First-principles data

DFT (r2SCAN) run on Ag2PdLa5 (Pbam) finished: reflectance (λ = 450 nm) = 47 %, reflectance (λ = 550 nm) = 60 %, reflectance (λ = 633 nm) = 64 %, reflectance (λ = 650 nm) = 64 %
DFT (r2SCAN) run on Ga2Ag2Ca (P4/nmm) finished: interband ε2 at 0.5 eV = 64, interband ε2 at 0.75 eV = 44, interband ε2 at 1 eV = 25, interband ε2 at 1.25 eV = 21, interband ε2 at 1.5 eV = 20, interband ε2 at 2 eV = 9.2